Q: What does r2SCAN+rVV10 shifted to the HSE06 gap give for C16H12N2O2 (P2_1/c)?
A: The onset of direct absorption at 1 per μm is 2.81 eV, the calculated onset above band gap is 0.12 eV, the onset of direct absorption at 10 per μm is 2.83 eV, the direct absorption at 589 nm is 0.00 per μm and the efficiency of an ideal solar cell 0.5 μm thick by direct absorption is 6.6 %.

Task: estimate the r2SCAN shifted to the HSE06 gap result for BiHP4O12 (P-1).
Answer: onset of direct absorption at 1 per μm 6.72 eV, calculated onset above band gap 0.03 eV, onset of direct absorption at 10 per μm 6.82 eV, direct absorption at 589 nm 0.00 per μm and efficiency of an ideal solar cell 0.5 μm thick by direct absorption 0.0 %

Q: What does r2SCAN shifted to the HSE06 gap give for ordered Rb0.5Li0.5TbS2 (Cmcm) (remark: 4f levels left out)?
A: The onset of direct absorption at 1 per μm is 3.22 eV, the calculated onset above band gap is 0.42 eV, the onset of direct absorption at 10 per μm is 3.77 eV, the direct absorption at 589 nm is 0.00 per μm and the efficiency of an ideal solar cell 0.5 μm thick by direct absorption is 2.6 %.

Task: estimate the r2SCAN shifted to the HSE06 gap result for MgB2O4 (C2/c).
Answer: onset of direct absorption at 1 per μm 9.05 eV, calculated onset above band gap 0.31 eV, onset of direct absorption at 10 per μm 9.84 eV, direct absorption at 589 nm 0.00 per μm and efficiency of an ideal solar cell 0.5 μm thick by direct absorption 0.0 %

Task: estimate the r2SCAN+rVV10 shifted to the HSE06 gap result for K2AtF (P4/nmm).
Answer: onset of direct absorption at 1 per μm 4.54 eV, calculated onset above band gap 0.03 eV, onset of direct absorption at 10 per μm 5.02 eV, direct absorption at 589 nm 0.00 per μm and efficiency of an ideal solar cell 0.5 μm thick by direct absorption 0.0 %

Task: estimate the r2SCAN shifted to the HSE06 gap result for Na4TeO5 (P-1).
Answer: onset of direct absorption at 1 per μm 4.44 eV, calculated onset above band gap 0.42 eV, onset of direct absorption at 10 per μm 5.14 eV, direct absorption at 589 nm 0.00 per μm and efficiency of an ideal solar cell 0.5 μm thick by direct absorption 0.0 %

Q: What does r2SCAN shifted to the HSE06 gap give for BaGeB2Se6 (P1)?
A: The onset of direct absorption at 1 per μm is 2.89 eV, the calculated onset above band gap is 0.22 eV, the onset of direct absorption at 10 per μm is 2.97 eV, the direct absorption at 589 nm is 0.00 per μm and the efficiency of an ideal solar cell 0.5 μm thick by direct absorption is 5.4 %.

Task: estimate the r2SCAN+rVV10 shifted to the HSE06 gap result for Na3TeCl7 (Cm).
Answer: onset of direct absorption at 1 per μm 3.86 eV, calculated onset above band gap 0.17 eV, onset of direct absorption at 10 per μm 3.94 eV, direct absorption at 589 nm 0.00 per μm and efficiency of an ideal solar cell 0.5 μm thick by direct absorption 0.1 %

Q: What does r2SCAN+rVV10 shifted to the HSE06 gap give for Rb2CaH2Cl2 (I4/mmm)?
A: The onset of direct absorption at 1 per μm is 5.02 eV, the calculated onset above band gap is 0.01 eV, the onset of direct absorption at 10 per μm is 5.90 eV, the direct absorption at 589 nm is 0.00 per μm and the efficiency of an ideal solar cell 0.5 μm thick by direct absorption is 0.0 %.

Q: What does r2SCAN+rVV10 shifted to the HSE06 gap give for the sodium cadmium tin chloride Na2CdSnCl6 (R3)?
A: The onset of direct absorption at 1 per μm is 4.05 eV, the calculated onset above band gap is 0.27 eV, the onset of direct absorption at 10 per μm is 4.09 eV, the direct absorption at 589 nm is 0.00 per μm and the efficiency of an ideal solar cell 0.5 μm thick by direct absorption is 0.0 %.

Task: estimate the r2SCAN shifted to the HSE06 gap result for AgZnPO4 (P21).
Answer: onset of direct absorption at 1 per μm 4.50 eV, calculated onset above band gap 0.61 eV, onset of direct absorption at 10 per μm 6.26 eV, direct absorption at 589 nm 0.00 per μm and efficiency of an ideal solar cell 0.5 μm thick by direct absorption 0.0 %

Q: What does r2SCAN shifted to the HSE06 gap + SOC give for BiAsO4 (P21/c)?
A: The onset of direct absorption at 1 per μm is 4.44 eV, the calculated onset above band gap is 0.11 eV, the onset of direct absorption at 10 per μm is 4.60 eV, the direct absorption at 589 nm is 0.00 per μm and the efficiency of an ideal solar cell 0.5 μm thick by direct absorption is 0.0 %.